As1 Mg1 P1 Si1(010) surface (Cc, No. 9), outermost layer As, subsurface Mg, from the bulk band edges
functional: HSE
electron affinity: 3.79 eV

C₃₀H₂₈CuN₈O₆S₂(010) surface (P-1, No. 2), outermost layer H (out of H₂N), subsurface C, HN (out of H₂N), C, C, H, C, C, HO₂, C, H, N, C, N, C₂H₃O, C, C₂H₂, C, H, H, 2 H and 2 C, from the bulk band edges
functional: HSE
electron affinity: 4.63 eV

Cu2Al2Te3S (C2), (110) surface, ending in S over Al, from the bulk band edges
functional: r²SCAN+rVV10
electron affinity: 3.72 eV

Bi2 O10 Se3(110) surface (C2/c, No. 15), outermost layer O, subsurface a half layer of O and Se, from the bulk band edges
functional: r²SCAN
electron affinity: 3.25 eV

Zn2InSbO6 (R3), (11-20) surface, ending in 2 O over O, from the bulk band edges
functional: r²SCAN
electron affinity: 5.69 eV

Cd2 P3 Sb1 Sn2(20-1) surface (C2, No. 5), outermost layer a half layer of P, subsurface Cd, from the bulk band edges
functional: HSE
electron affinity: 4.40 eV

PN2H (P212121), (010) surface, ending in H over N and N, from the bulk band edges
functional: HSE
electron affinity: 1.99 eV

As1 Ru1 Ta1(111) surface (F-43m, No. 216), outermost layer Ta, subsurface Ru, from the bulk band edges
functional: r²SCAN
electron affinity: 3.25 eV